Task: estimate the r²SCAN result for Z-phase CrTaN.
Answer: magnetization M 0.00 μB per atom

Task: estimate the r²SCAN result for magnesium scandium selenide (MgSc2Se4) [Pmma, orthorhombic].
Answer: magnetization M 0.00 μB per atom

Q: What does HSEsol give for ordered GeTe0.2Se0.8 [C2/m, monoclinic]?
A: The magnetization M is 0.00 μB per atom.

Task: estimate the GGA-PBEsol result for ZrNiAs [Pnma, orthorhombic].
Answer: magnetization M 0.00 μB per atom

Q: What does optB88-vdW give for tantalum disulfide (TaS2) [P-6c2, hexagonal]?
A: The magnetization M is 0.00 μB per atom.

Task: estimate the r²SCAN+rVV10 result for BeSb2 [C2/c, monoclinic].
Answer: magnetization M 0.00 μB per atom

Task: estimate the optB86b-vdW result for Bi3O4(NO3)2 [P2].
Answer: magnetization M 0.00 μB per atom

Task: estimate the r²SCAN+rVV10 result for copper(II) chromate (CuCrO4) [P21/c, monoclinic] (remark: the magnetic order is undecided).
Answer: magnetization M 0.17 μB per atom